Simulation summary

## YAG (Y$_3$Al$_5$O$_{12}$), point defect B$_{O}$
r2SCAN with HSE06 band edges results
remark: an unsure finite-size correction
E$_{ZPL}$ (hole capture, initial charge +2): 3.84 eV
Franck-Condon shift d$_{FC}$ for capture of a hole by a center of charge +2: 1.63 eV
300 K emission peak width (FWHM) for capture of a VBM hole by the +2 charge state: 0.89 eV

## β-ZrF4(-111), reaction Zr(Me2amd)* + 3 F* → Zr vacancy + ZrF3(Me2amd)(g) (Me2amd = N,N'-dimethylacetamidinate) at a top Zr atom (originally bonded to 6 F), 1.80 nm² cell
rev-vdW-DF2//r2SCAN+rVV10 results
remark: not checked against measurements
desorption energy of the etching product: 2.46 eV

## MoO$_2$Br$_2$ adsorbed on Mo(110) with a precoverage of 3.6 C$_2$H$_5$ nm⁻², 1.12 nm² cell
r2SCAN+rVV10//rev-vdW-DF2 results
remark: the same calculation in rev-vdW-DF2 missed its lab check on clean surfaces; the layer rearranges into a higher form than its reference, and a lower one may exist
E$_{ad}$ (negative = bound): -5.04 eV

## α-AlF$_3$(01$\bar{1}$2) with one extra AlF$_3$ formula unit, ligand transfer F* + AlCl2(CH3) → Cl* + AlFCl(CH3), which hands Cl to the added Al atom (originally bonded to 5 F), 1.92 nm² cell
transition-state theory on rev-vdW-DF2//r2SCAN+rVV10 results
remark: r2SCAN+rVV10 missed its lab check on barriers; a higher saddle may lie on the way; a lower path may exist; the barrier may be largely the molecule's release from another site
log10 of the rate constant (s⁻¹) from the adsorbed state at 150 °C: -17.7
log10 of the rate constant (s⁻¹) from the adsorbed state at 250 °C: -11.7
log10 of the rate constant (s⁻¹) from the adsorbed state at 350 °C: -7.6

## the gas-phase reaction SnCl3(NiPr2) → SnCl3(NHiPr) + propene
CCSD(T)//PBE0-D3(BJ) results
remark: not checked against measurements
ΔH(298 K) of reaction: 66.6 kJ/mol

## amorphous Al2O3 with 7.2 OH per nm², O atom (bonded to H and C; donating an H bond to O) of intact adsorbed hexafluoroacetylacetone (enol), coverage 0.90 per nm²
HSE06 ΔSCF on r2SCAN+rVV10 geometries results
remark: not checked against measurements; one small patch, and a learned potential made the glass; the surface is metastable, as it has a lower form
core-level O 1s binding-energy shift (relative to O bonded to H and C in gaseous Hhfac): -1.47 eV

## CH3NH2 adsorbed on N-terminated ε-TaN(10-11)
detailed balance with unit sticking on rev-vdW-DF2 results
remark: this method missed its lab check on binding energies
desorption rate constant at 200 °C, log10(k/s⁻¹): -2.6
desorption rate constant at 300 °C, log10(k/s⁻¹): 0.7
desorption rate constant at 400 °C, log10(k/s⁻¹): 3.0

## interstitial N atom at the coincidence interface formed by the Al$_3$Sc(111) and Ru(0001) surfaces, one solute atom per 0.87 nm², matched at 3:13 surface cells, rotated by 16.1°, Ru strained by 2.7% and 2.7%
RPBE results
remark: the same calculation in r2SCAN missed its lab check; an idealized interface, with no sites tried inside the Ru; the conductor would break within itself first
Rice-Wang ΔW$_{sep}$ per solute, solute retained on the cleaved Ru surface (< 0 embrittling): -0.29 eV

## ferroelectric LiNbO3 (R3c), As on O's site
r2SCAN with HSE06 band edges results
remark: this method missed its lab check on levels
E$_{ZPL}$ (hole capture, initial charge -1): 3.60 eV
Franck-Condon shift d$_{FC}$ for capture of a hole by a center of charge -1: 0.97 eV
mean phonon energy E$_{ph}$ for capture of a hole by the -1 charge state: 53 meV
lower-bound Huang-Rhys factor for capture of a hole by the defect with charge -1: 18.3
classical activation energy for non-radiative capture of a hole by the defect with charge -1: 1.78 eV
300 K emission peak width (FWHM) for capture of a VBM hole by the -1 charge state: 0.61 eV

## clean W(110) surface, reaction Mo(CO)6 → Mo(CO)5* + CO* at a full inhibitor layer of aniline (bound by aniline → C6H6N* + ½ H2; 2.0 per nm²), less one molecule per cell,, 1.48 nm² cell
rev-vdW-DF2//r2SCAN+rVV10 results
remark: not checked against measurements; from a constrained structure, not a true saddle; other bonds change too
transition-state level, with the zero of energy at the separated reactants: -5.23 eV
E$_{TS}$(inhibited) − E$_{TS}$(uninhibited), each at its best site: -0.39 eV

## the aqueous cleavage of the Ge-S bond of Ge(OH)3-SGeH3 (a cluster model of sulfur-passivated germanium) by HF with H3O⁺, 3 further explicit waters, etchant at 1 mol/L, its parts already together, associative path
B3LYP-D4/C-PCM results
remark: this method missed its lab check
G(top) − G(bottom) at 25 °C for the two points that set the ωB97M-V barrier: 68.2 kJ/mol

## NH$_2$/NH-terminated amorphous Si$_3$N$_4$ (4.3 NH$_2$/nm², 4.3 NH/nm²), reaction N-H* + HfCp(OMe)3 → N-Hf(C5H5)(OMe)2* + MeOH (HfCp(OMe)3 = (cyclopentadienyl)trimethoxohafnium) at a full inhibitor layer of acetic acid (bound by AcOH + NH2* → C2H3O2* + NH3; 4.3 per nm²), less one molecule per cell,, 1.16 nm² cell, gas at 10 Pa
transition-state theory on HSE06-D3(BJ)//r2SCAN+rVV10 results
remark: not checked against measurements; its edge-sharing tetrahedra may be unusually reactive; one patch of a glass that a learned potential made; the slab has a lower form; with estimated vibrations
log10(net TOF / s⁻¹) at 150 °C, without competing reactions: -7.0
log10(net TOF / s⁻¹) at 250 °C, without competing reactions: -6.9
log10(net TOF / s⁻¹) at 350 °C, without competing reactions: -6.8

## atomic Cl adsorbed on Si(100)-(2×1), with one H on each dimer atom, coverage 0.85 per nm²
r2SCAN+rVV10 results
remark: a bond of the surface opens
deformation energy of the substrate: 2.43 eV
interaction energy (E$_{int}$) of the distorted fragments, adsorbate and surface: -4.49 eV
nonlocal dispersion contribution to the adsorption energy: -0.12 eV
zero-point vibrational energy difference upon adsorption: 0.03 eV
highest harmonic ν̃ of the adsorbate: 522 1/cm

## gaseous Ge(NH2)3, name: triamidogermanium
ωB97M-V//ωB97X-D3(BJ) results
energy of the optimised cation relative to the vertically ionised molecule: -1.31 eV
anion relaxation energy (E$_{relaxed}$ − E$_{neutral}$ geometry): -0.69 eV

## the aqueous cleavage of the B-N bond of B(OH)2-NHBH2 (a cluster model of boron nitride) by HF2⁻, 3 further explicit waters, etchant at 1 mol/L, associative path
ωB97M-V/C-PCM//B3LYP-D4 results
remark: this method missed its lab check
Δ‡G at 25 °C (greatest increase from the reactants or any preceding local minimum): 67.9 kJ/mol
log10 of the reaction rate per bond in 1/s from the Eyring equation at 25 °C with 1 M etchant: 0.9

## La4Si4I3 (C2/m), r2SCAN structure, axes b < c < a
PBEsol + Boltzmann transport with a constant relaxation time results
remark: the same calculation in r2SCAN missed its lab check on Hall coefficients for a constant mean free path; without dispersion, so weakly bound layers or chains may lie too far apart; may not be converged; so anisotropic that a polycrystal's value can lie far from the mean
orientationally averaged weak-field ordinary Hall coefficient at 295 K: -5.68 ×10⁻¹⁰ m³/C

## the gas-phase dissociative electron attachment e⁻ + SF2Cl → SFCl⁻ + F
B2GP-PLYP-D3(BJ)//ωB97X-D3(BJ) results
remark: not checked against measurements
0 K thermochemical limit for the reaction: 0.20 eV

## H-covered Ge(110) surface, apart from the reacting sites, reaction GeH3C4H9(g) → GeH2C4H9* + H* (dissociative adsorption) at two bonded surface atoms (bare Ge and bare Ge), 1.36 nm² cell
r2SCAN+rVV10 results
R(Ge-Ge) in the transition-state geometry, new bond: 3.02 Å
transition-state interatomic distance of the H–Ge bond made in the reaction: 1.67 Å
d(Ge–H) at the TS (bond cleaved): 1.88 Å
lower bound on the imaginary frequency of the transition state: 228 1/cm

## amorphous InGaZnO4 of low density (4.75 g/cm³), Zn atom (with a share of the trapped electrons; neighbours O at 1.96, 2.05 and 2.05 Å; nearest metal In at 2.70 Å; 3.64 Å from the defect) at interstitial H (charge -1; as a hydroxyl; nearest metals Zn at 2.5 Å, In at 2.9 Å, Ga at 3.3 Å, Ga at 3.4 Å and Zn at 3.6 Å)
DFT (r2SCAN) results
remark: not checked against measurements; a learned potential made the glass; it may ionize in a larger cell; metals trap two of the electrons, and in HSE06 such forms are almost never as stable as charge +1; without the cell's charged background, about 0.2 eV higher per unit of positive charge; with the core hole its sign may differ
Zn 1s XPS binding energy shift (initial-state approximation) referenced to the mean of all Zn sites in the defect-free film: 0.55 eV
initial-state zinc 1s core-electron binding energy minus that of the same atom without the defect: 0.82 eV

## Pd2Al3 (P-3m1), 0.2 at.% excess Al
r2SCAN + transition-state theory with r2SCAN vibrations results
remark: this method missed its lab check on diffusion in compounds; a lower path may exist
diffusion activation energy Q in the c direction at 300 °C for net transport of entire formula units (not tracer diffusion): 3.16 eV
log10 of the mass-transport (not tracer) diffusion coefficient of whole formula units in cm²/s at 100 °C along the c axis: -43.8
log10 of the mass-transport (not tracer) diffusion coefficient of whole formula units in cm²/s at 300 °C along the c axis: -28.8
log10 of the mass-transport (not tracer) diffusion coefficient of whole formula units in cm²/s at 400 °C along the c axis: -24.7
pre-exponential factor of the net-transport (non-tracer) diffusion coefficient of whole formula units along the c axis: 0.09 cm²/s
ΔV* of the net-transport diffusivity of whole formula units (not tracer), along c: 1.03 atomic volumes

## cubic MgO (Fm$\bar{3}$m), γ-line for a rigid shift of 1/2[1$\bar{1}$0] on the (110) plane, under 2% tensile biaxial strain in the plane
HSE06 on r2SCAN geometries results
remark: not checked against measurements
unstable stacking energy, atoms relaxed only perpendicular to the fault plane: 887 mJ/m²

## non-crystalline Ta$_2$O$_5$ with 4.7 surface OH groups per square nanometer, inhibitor layer of bis(dimethylamino)dimethylsilane (bound by SiMe2(NMe2)2 + H* → SiC4H12N* + C2H7N), 1.27 nm² cell, 0.8 molecules per nm²
r2SCAN+rVV10 results
remark: one patch of a glass that a learned potential made; the slab has a lower form
vdW surface coverage fraction: 0.31
diameter of the largest opening between the molecules: 8.2 Å
mean top-atom height of the adsorbed molecules above the surface: 4.0 Å

## an O vacancy with added 2 F near the interface of amorphous Al2O3 on amorphous In3GaZn2O8, 0.4 Å into the amorphous Al2O3 from interface 2
HISS results
remark: one site in one model; a nearby site is lower; a lower state of another sort isn't counted; includes a wider rearrangement of the stack; a lower structure may be missing; not checked against measurements
−ΔE for the capture of 2 free F atoms, E$_F$ at the VBM of a-In$_3$GaZn$_2$O$_8$: 4.30 eV
binding energy of 2 F relative to free atoms (positive = bound), with the Fermi level at midgap of amorphous In$_3$GaZn$_2$O$_8$: 7.48 eV
energy released on binding 2 free F atoms, for E$_F$ = E$_{CBM}$ of amorphous In$_3$GaZn$_2$O$_8$: 10.67 eV

## tetragonal (P42/nmc) HfO2 with Mn on 6.25% of the cation sites and compensating vacancies on 3.12% of the O sites, stress-free, one quasi-random Hf30Mn2O62 cell
DFT (r2SCAN) results
remark: the same calculation in r2SCAN+rVV10 missed its lab check; the tetragonal cell is distorted, and is tetragonal only on average
direction-averaged clamped-strain static permittivity: 29.1
lowest principal static dielectric constant at constant strain: 23.1
intermediate principal component of the static permittivity tensor (clamped): 28.0
largest principal low-frequency dielectric constant, clamped (fixed strain): 36.3